DFT results

Formula  Space group  System  Functional  Remark  Result
NH2/NH-terminated a-Si3N4 (4.3 NH2 nm⁻², 4.3 NH nm⁻²)  -  etch step (*N)SiF3 + HF(g) + NH3(g) → *NH + NH3(g) + SiF4(g) (HF breaking the last Si-N back bond, with NH3 as the proton's relay; once the site has reacted with 2 HF; the site also has a dative bond to *NH2), at the Si that starts bonded to F at 1.61, F at 1.61, F at 1.63, N at 1.73 and N at 2.15 Å, whose 1.73 Å bond breaks, 1.16 nm² cell  HSE06-D3(BJ)//r2SCAN+rVV10  its edge-sharing tetrahedra may be unusually reactive; one patch of a glass that a learned potential made; one site of one small amorphous model; the surface is metastable, as it has a lower form  computed gap of the thin slab with its surface states (after the step, with any gaseous product gone) 4.66 eV; highest occupied level of the slab (after the step, with any gaseous product gone, relative to vacuum) -5.49 eV; lowest unoccupied level of the slab (after the step, with any gaseous product gone, relative to vacuum) -0.83 eV
Al + Re system (two neutral atoms in free space)  -  lowest electronic state found, spin-unrestricted  scalar-relativistic MP2  unlike r2SCAN's  net number of unpaired spins (0.9 Å apart) 2
W  Im-3m  coherent twin boundary on (112), under 2% compressive biaxial strain in the plane  LDA on r2SCAN geometries  not checked against measurements  fault energy 651 mJ/m²
O interstitial at the 61.9° Σ17 (1 -5 5)/(-7 -1 1) asymmetric GB of CaF2-type CoSi2  -  site ranked 2 of 77 from the most stable by a learned potential, 0.99 solute atoms per nm²  LAK + Landauer transport  the same calculation in r2SCAN missed its lab check on pure metals' clean boundaries; may depend on the cell's size; may not be converged  specific resistance added to the clean boundary's 0.26 fΩ m²; specific resistance 3.35 fΩ m²; mean electron reflection probability (incident from the (1 -5 5) grain) 72.8 %; mean electron reflection probability (incident from the (-7 -1 1) grain) 72.4 %; Landauer conductance per area 0.2165 ×10¹⁵ S/m²
gas-phase reaction Ru(dmbd)(CO)2 + cyclo[NHSiH2NHSiH2] → RuH(cyclo[NSiH2NHSiH2])(dmbd)(CO)2  -  second reactant: a molecular model of a silazane ring of two Si; surface modeled: silicon nitride; dmbd: 2,3-dimethylbutadiene  PW6B95-D3(BJ)//ωB97X-D3(BJ)  not checked against measurements; a structure keeps a stray imaginary mode; part of the path wasn't followed, so the barrier may be higher  activation enthalpy at 298 K (from separated reactants, singlet path) 68.2 kJ/mol
gaseous WF2Cl⁻  -  triplet, anion of: chlorodifluorotungsten  B2GP-PLYP-D3(BJ)//ωB97X-D3(BJ)  the singlet is spin-contaminated, so the true gap is probably about twice this  electronic energy of the singlet relative to the triplet 0.37 eV
monoclinic (P21/c) HfO2 with Y on 9.38% of the cation sites and P on 9.38% of the cation sites  -  stress-free, one quasi-random Hf26Y3P3O64 cell  r2SCAN+rVV10  -  effective coordination number of Y 6.2; mean bond length of Y 2.240 Å; effective coordination number of Hf 6.3; mean bond length of Hf 2.112 Å; effective coordination number of P 4.0; mean bond length of P 1.555 Å
Mn (single atom) / free-standing 1L h-BN with one V_N  -  -  r2SCAN+rVV10  not checked against measurements; the top is a crossing of two electronic states; assumes that the spin changes freely  barrier to pass through the sheet from where it lands (from above) 2.90 eV; barrier to pass through the sheet from where it lands (from below) 2.90 eV
N on O's site in amorphous In-Zn oxide (In:Zn = 2:1)  -  at an O site originally bonded to Zn at 1.87 Å, In at 2.04 Å, Zn at 2.05 Å  HSE06 (relaxed in HSE06)  a learned potential made the glass; not checked against measurements, and a related check on crystals missed; one site in one model  effective correlation energy U 0.16 eV
NZr  Fm-3m  Al diffusion via vacancies, on Zr's site, paired with a vacancy of Zr  r2SCAN  -  Bader charge of Al (in the lowest state) 2.51 e; magnetic moment of Al (in the lowest state) 0.0 μB; relaxation volume (in the lowest state) -8.8 Å³; shortest Al-N distance (in the lowest state) 2.00 Å
Rh  Fm-3m  under a constant hydrostatic pressure of 8 GPa, in tension along [100], other stresses relaxed, stress and strain counted from the hydrostatic state  r2SCAN  run without spin, though a magnetic state lies lower at the highest stress  strain enthalpy (at 1% tensile strain) 1.5 meV/atom; strain enthalpy (at 2.5% tensile strain) 9.0 meV/atom; strain enthalpy (at 5% tensile strain) 35.0 meV/atom; strain enthalpy (at 7.5% tensile strain) 75.7 meV/atom; strain enthalpy (at 10% tensile strain) 128.7 meV/atom
gas-phase dissociative electron attachment e⁻ + SbH2(OEt) → SbH2 + OEt⁻  -  -  CCSD(T)//ωB97X-D3(BJ)  not checked against measurements  thermochemical threshold energy at 0 K 1.15 eV
gas-phase dissociative ionization e⁻ + SiH2(NHtBu) → SiH2⁺ + NHtBu + 2 e⁻  -  -  B2GP-PLYP-D3(BJ)//ωB97X-D3(BJ)  not checked against measurements  thermochemical threshold energy at 0 K 12.20 eV
HCOO adsorbate on the Ru(0001) slab with a pre-existing adlayer of 1.9 Cp rings/nm²  -  1.59 nm² cell  RPBE//rev-vdW-DF2  the same calculation in rev-vdW-DF2 missed its lab check on clean surfaces; the clean surface's cell may differ in width  change in adsorption energy from the clean surface (positive if weaker) -0.04 eV
PF2* dissociation to PF* + F* over the hexagonal MoSi2(10-11) surface with Si termination  -  -  harmonic transition-state theory on RPBE//rev-vdW-DF2  the surface itself rearranges  log10 of the forward rate constant in s⁻¹ (200 °C) 5.1; log10 of the forward rate constant in s⁻¹ (300 °C) 6.4; log10 of the forward rate constant in s⁻¹ (400 °C) 7.4; log10 of the backward rate constant in s⁻¹ (300 °C, per site at unit coverages) 2.7
α-cristobalite SiO2(101) with single silanols (one OH per surface Si) at 4.9 per nm²  -  reaction O-SiMe3* + SiH2Cl2 → O-SiH2Cl* + SiMe3Cl (inhibitor's displacement; following O-H* + SiMe3(NMe2) → O-SiMe3* + HNMe2; the grafted Si is bonded to one O of the surface), 1.63 nm² cell  HSE06-D3(BJ)//r2SCAN+rVV10  not checked against measurements; other bonds change too  reaction energy (from the separated reactants to the separated products) 0.10 eV; reaction energy (from the separated reactants to the adsorbed products, before desorption) -0.35 eV; desorption energy of the gaseous product 0.45 eV